Computed values

monoclinic DyLa₂Cs₃Se₆ [C2/m]; r2SCAN+rVV10; formation energy -2.07 eV/atom
tetragonal ZnPtSrGe₂ [I4̄m2]; DFT (r2SCAN); nearest neighbours (Pt–Ge) 2.55 Å; nearest neighbours (Zn–Ge) 2.55 Å; nearest neighbours (Sr–Ge) 3.31 Å
triclinic RbAs₂Se₄ [P1̄]; r2SCAN+rVV10; computed band gap 1.33 eV
monoclinic ordered TiTa₀.₈Nb₀.₂ [C2/m]; DFT (r2SCAN); elastic constant (C44) 53.8 GPa; elastic constant (C55) 40.8 GPa; elastic constant (C66) 34.2 GPa; elastic constant (C15) -1.0 GPa; elastic constant (C25) -4.0 GPa; elastic constant (C35) 1.4 GPa
tetragonal Cu₄Pd₁₅Rh [P4/mmm]; DFT (r2SCAN); magnetisation 0.18 T; spin polarisation at Fermi level -25 %
orthorhombic Pd₂CoS₂ [Ibam]; DFT (r2SCAN); largest spin moment within a sphere 0.67 μB
Ba4Sc3O10 [I4/mmm]; hybrid DFT (HSE06); computed gap of one spin 5.82 eV
CsMg4Pb2 [R-3m]; DFT (r2SCAN); field gradient Vzz (Cs) -6.12 ×10²¹ V/m²; field gradient's asymmetry (Cs) 0.00; quadrupole coupling size (Cs) 0.508 MHz; highest NQR line (Cs) 0.109 MHz; field gradient Vzz (Pb) 4.15 ×10²¹ V/m²; field gradient's asymmetry (Pb) 0.00